Calculated properties

crystal  symmetry  case  theory  remark  quadrupole coupling eQVzz/h of ⁷³Ge [MHz]  net spin on the atom (in its Voronoi cell) [electrons]
rutile germanium dioxide  P42/mnm, #136  pair made of a silicon-on-germanium substitution and an oxygen vacancy, charge +1, spin 1/2, about C2v symmetry, nucleus: Ge with 6 O at 1.87 to 1.91 Å, 3.42 Å from the atom with the most spin, mean of 4 alike  DD-PBE0 on HSE06 geometries  this charge is never the stable one  17.5  0.004